At the PBE0-D3(BJ)//ωB97X-D3(BJ) level, the gas-phase dissociative electron attachment e⁻ + SiMe(NCO) → SiMe⁻ + NCO (remark: not checked against measurements) shows a 0 K thermochemical threshold energy of 3.85 eV. According to B2GP-PLYP-D3(BJ)//ωB97X-D3(BJ), the gas-phase dissociative ionization e⁻ + SiF3(dmae) → SiF3 + dmae⁺ (rearranged) + 2 e⁻ (dmae: 2-dimethylaminoethoxo) (remark: not checked against measurements) has a 0 K thermochemical threshold energy of 10.35 eV.